Computed values

Crystal	Space group	Case	Theory	Remark	Result
TaN	P-6m2	Re migration by the interstitial mechanism	DFT-r2SCAN	not checked against measurements	in-plane migration barrier, (001) plane 1.29 eV; barrier to long-range 3D migration 3.00 eV; transition-state solution energy of Re, highest saddle, vs. elemental bulk Re 15.24 eV
cubic CaF₂	Fm3̄m	migration of the Be interstitial, path: the lowest for long-range travel, charge +2	DFT-r2SCAN	not checked against measurements	migration barrier E_m 0.90 eV
orthorhombic TiSi₂	Fddd	vacancy-mediated migration of Ir, starting from Ir on Si's site and a vacancy of Si, whose lowest pair has Ir moved to Ti's site, axes a < b < c	DFT-r2SCAN	not checked against measurements; activation energies built on it missed their lab check	barrier to long-range 3D migration 1.36 eV; highest saddle-point energy for solute jumps, relative to the most stable solute–vacancy pair 1.36 eV
hexagonal MoP	P6̄m2	vacancy-mediated migration of Y, on Mo's site, paired with a vacancy of Mo	optB86b-vdW on r2SCAN geometries	not checked against measurements; a structure wasn't relaxed in its final electronic state; activation energies built on it missed their lab check	in-plane migration barrier, (001) plane 3.96 eV; upper bound on the 3D migration barrier 5.46 eV; highest saddle-point energy for solute jumps, relative to the most stable solute–vacancy pair 1.99 eV
NbSi2	P6222	Y migration by the vacancy mechanism, on Nb's site, paired with a vacancy of Nb	PBEsol on r2SCAN geometries	not checked against measurements; an upper bound; activation energies built on it missed their lab check	activation energy for migration in the [001] direction 4.79 eV; upper bound on the 3D migration barrier 4.98 eV; highest saddle-point energy for solute jumps, relative to the most stable solute–vacancy pair 4.33 eV
tetragonal Ti₂CN	I4₁/amd	migration of the In interstitial, an ordered alloy	PBEsol on r2SCAN geometries	not checked against measurements	activation energy for migration in the [100] direction 2.28 eV; in-plane migration barrier, (001) plane 2.47 eV; barrier to long-range 3D migration 2.70 eV; transition-state solution energy of In, highest saddle, vs. elemental bulk In 14.56 eV; relative energy of the true interstitial configuration, referenced to the most stable configuration with the atom on a host site 1.69 eV; diffusion barrier between interstitial sites, excluding paths that rest on a host atom's site 0.59 eV
hexagonal Ti₃SiC₂	P6₃/mmc	vacancy-mediated migration of Mn, on Si's site, paired with a vacancy of Si	RPBE on r2SCAN geometries	not checked against measurements; activation energies built on it missed their lab check	in-plane migration barrier, (001) plane 0.77 eV; highest saddle-point energy for solute jumps, relative to the most stable solute–vacancy pair 0.62 eV
hexagonal Hf	P6₃/mmc	vacancy-mediated migration of Nb, on Hf's site, paired with a vacancy of Hf	RPBE on r2SCAN geometries	not checked against measurements	in-plane migration barrier, (001) plane 0.77 eV; upper bound on the 3D migration barrier 0.80 eV; highest saddle-point energy for solute jumps, relative to the most stable solute–vacancy pair 0.77 eV; vacancy–solute binding energy, positive for attraction 0.10 eV
diffusion of the pair of substitutional B and a vacancy on Si sites along the coincidence interface of tetragonal WSi2(110) with Ti-terminated TiN(111)	-	matched at 4:9 surface cells, rotated by 0.2°, TiN strained by 1.2% and 0.4%	DFT-r2SCAN	this method missed its lab check; an idealized interface	migration barrier E_m, [1̄11] direction 2.43 eV; E_a for in-plane migration perpendicular to [1̄11] 2.43 eV; excess migration barrier over bulk for the easiest direction 1.73 eV; migration barrier in the easiest direction minus the bulk's, plus the segregation energy 0.34 eV
cubic TaC	Fm3̄m	vacancy-mediated migration of Sb, on Ta's site, paired with a vacancy of Ta	PBEsol on r2SCAN geometries	not checked against measurements; activation energies built on it missed their lab check	barrier to long-range 3D migration 5.41 eV; highest saddle-point energy for solute jumps, relative to the most stable solute–vacancy pair 2.76 eV
diffusion of the pair of substitutional Nb and a vacancy on Al sites in bulk L12 Al3Sc	-	-	DFT-r2SCAN	not checked against measurements	migration activation energy 1.36 eV
diffusion of the O self-interstitial in bulk rock-salt MgO	-	charge 0	DFT-HSE06	the same calculation in r2SCAN missed its lab check	migration activation energy 1.54 eV
orthorhombic RhSi	Pnma	migration of the Ge interstitial, axes b < a < c	DFT-r2SCAN	not checked against measurements	activation energy for migration in the [010] direction 1.05 eV; in-plane migration barrier, (100) plane 1.36 eV; barrier to long-range 3D migration 1.94 eV; transition-state solution energy of Ge, highest saddle, vs. elemental bulk Ge 3.88 eV; relative energy of the true interstitial configuration, referenced to the most stable configuration with the atom on a host site 1.03 eV; diffusion barrier between interstitial sites, excluding paths that rest on a host atom's site 0.88 eV
sinoite (Si₂N₂O)	-	migration of the Pd interstitial, path: the lowest for long-range travel along one line, charge 0	DD-r2SCAN	not checked against measurements	migration barrier E_m 0.46 eV; volume of migration, defined as +∂E_m/∂p 4.2 Å3; dE_m/dε for in-plane biaxial strain, (001) plane (ε > 0 in tension) -97 meV/%; change in migration barrier per unit tensile strain, uniaxial stress along [100] -13 meV/%
Au	-	vacancy-mediated Ta diffusion on the Au sublattice, path: the lowest for long-range travel	DFT-r2SCAN	-	migration barrier E_m 1.70 eV
cubic ZrC	Fm3̄m	vacancy-mediated migration of Cr, on Zr's site, paired with a vacancy of Zr	PBEsol on r2SCAN geometries	not checked against measurements; a lower path may be missing; activation energies built on it missed their lab check	barrier to long-range 3D migration 5.75 eV; highest saddle-point energy for solute jumps, relative to the most stable solute–vacancy pair 5.55 eV
tetragonal W₂N	I4₁/amd	migration of the Ni interstitial	PBEsol on r2SCAN geometries	not checked against measurements; the host's order may not be its lowest; a lower, disordered structure isn't counted	barrier to long-range 3D migration 2.57 eV; transition-state solution energy of Ni, highest saddle, vs. elemental bulk Ni 5.46 eV
Ta	Im-3m	Be migration by the vacancy mechanism, on Ta's site, paired with a vacancy of Ta	DFT-r2SCAN	not checked against measurements	barrier to long-range 3D migration 0.96 eV; highest saddle-point energy for solute jumps, relative to the most stable solute–vacancy pair 0.96 eV; vacancy–solute binding energy, positive for attraction 0.51 eV
3C-SiC	-	migration of the Mo interstitial, path: the lowest for long-range travel, charge 0	DFT-r2SCAN	not checked against measurements	migration barrier E_m 2.39 eV; volume of migration, defined as +∂E_m/∂p 0.8 Å3; rate of change of the diffusion barrier with equibiaxial tensile strain in the (001) plane, lowest value over orientations -26 meV/%; rate of change of the diffusion barrier with equibiaxial tensile strain in the (001) plane, highest value over orientations 7 meV/%; min. dE_m/dε over orientations (uniaxial stress ∥ [110], tensile ε > 0) -77 meV/%; max. dE_m/dε over orientations (uniaxial stress ∥ [110], tensile ε > 0) 49 meV/%
tetragonal IrO₂	P4₂/mnm	vacancy-mediated migration of Zn, on Ir's site, paired with a vacancy of Ir	PBEsol on r2SCAN geometries	not checked against measurements; a structure wasn't relaxed in its final electronic state; activation energies built on it missed their lab check	activation energy for migration in the [11̄0] direction 4.13 eV; in-plane (110) migration barrier, upper bound 4.83 eV; upper bound on the 3D migration barrier 5.01 eV; highest saddle-point energy for solute jumps, relative to the most stable solute–vacancy pair 2.08 eV
cubic HfN	Fm3̄m	vacancy-mediated migration of Os, on N's site, paired with a vacancy of N	DFT-r2SCAN	not checked against measurements; activation energies built on it missed their lab check	barrier to long-range 3D migration 3.21 eV; highest saddle-point energy for solute jumps, relative to the most stable solute–vacancy pair 2.20 eV
diffusion of the substitutional Ti–Rh-vacancy pair along the Σ3 (111)[11̄0] STGB of CsCl-type RhAl	-	-	DFT-r2SCAN	not checked against measurements; a path might leave an antisite behind; not relaxed in its magnetic state	migration barrier E_m, [11̄0] direction 2.39 eV; migration barrier E_m, [112̄] direction 2.39 eV; excess migration barrier over bulk for the easiest direction -1.42 eV; migration barrier in the easiest direction minus the bulk's, plus the segregation energy -3.17 eV
cubic TiRu	Pm3̄m	vacancy-mediated migration of Hf, starting from Hf on Ru's site and a vacancy of Ru, whose lowest pair has Hf moved to Ti's site	PBEsol on r2SCAN geometries	not checked against measurements; a structure wasn't relaxed in its final electronic state; an upper bound; activation energies built on it missed their lab check	barrier to long-range 3D migration 4.47 eV; highest saddle-point energy for solute jumps, relative to the most stable solute–vacancy pair 1.68 eV
HfSiO4	I41/amd	Pd migration by the interstitial mechanism, path: the lowest for long-range travel along one line, charge 0	DFT-r2SCAN	not checked against measurements	migration barrier E_m 0.10 eV; volume of migration, defined as +∂E_m/∂p -0.4 Å3; dE_m/dε for in-plane biaxial strain, (001) plane (ε > 0 in tension) 0 meV/%; change in migration barrier per unit tensile strain, uniaxial stress along [100] 0 meV/%
V2N	P-31m	Au migration by the interstitial mechanism	DFT-r2SCAN	not checked against measurements	in-plane migration barrier, (001) plane 2.50 eV; barrier to long-range 3D migration 3.25 eV; transition-state solution energy of Au, highest saddle, vs. elemental bulk Au 8.61 eV
Ta4N3	I4/mmm	Pd migration by the interstitial mechanism, vacancy-ordered rock-salt structure	RPBE on r2SCAN geometries	not checked against measurements	in-plane migration barrier, (001) plane 3.94 eV; upper bound on the 3D migration barrier 4.26 eV; transition-state solution energy of Pd, highest saddle, vs. elemental bulk Pd 8.49 eV
diffusion of the N self-interstitial along the Σ5 (001) twist grain boundary in rock-salt TiN	-	-	RPBE	not checked against measurements	migration barrier E_m, [310] direction 1.69 eV; migration barrier E_m, [1̄30] direction 1.69 eV; excess migration barrier over bulk for the easiest direction 1.02 eV; migration barrier in the easiest direction minus the bulk's, plus the segregation energy -4.11 eV
ZrSi2	Cmcm	Ti migration by the interstitial mechanism, axes c < a < b	RPBE on r2SCAN geometries	not checked against measurements	activation energy for migration in the [100] direction 1.80 eV; in-plane migration barrier, (010) plane 1.88 eV; upper bound on the 3D migration barrier 4.15 eV; transition-state solution energy of Ti, highest saddle, vs. elemental bulk Ti 3.44 eV
TaSi2	P6222	In migration by the vacancy mechanism, on Si's site, paired with a vacancy of Si	RPBE on r2SCAN geometries	not checked against measurements; activation energies built on it missed their lab check	in-plane migration barrier, (001) plane 0.92 eV; upper bound on the 3D migration barrier 1.00 eV; highest saddle-point energy for solute jumps, relative to the most stable solute–vacancy pair 0.66 eV
trigonal W₂C	P3̄1m	migration of the Be interstitial	PBEsol on r2SCAN geometries	not checked against measurements	in-plane migration barrier, (001) plane 2.13 eV; barrier to long-range 3D migration 2.72 eV; transition-state solution energy of Be, highest saddle, vs. elemental bulk Be 3.79 eV
trigonal Nb₂N	P3̄1m	migration of the Os interstitial	optB86b-vdW on r2SCAN geometries	not checked against measurements	in-plane migration barrier, (001) plane 2.03 eV; barrier to long-range 3D migration 2.98 eV; transition-state solution energy of Os, highest saddle, vs. elemental bulk Os 7.22 eV
ScAl	Pm-3m	Cr migration by the vacancy mechanism, on Al's site, paired with a vacancy of Al	RPBE on r2SCAN geometries	not checked against measurements; the whole cell distorts, so it may depend on the cell's size; an upper bound; activation energies built on it missed their lab check	barrier to long-range 3D migration 2.45 eV; highest saddle-point energy for solute jumps, relative to the most stable solute–vacancy pair 1.43 eV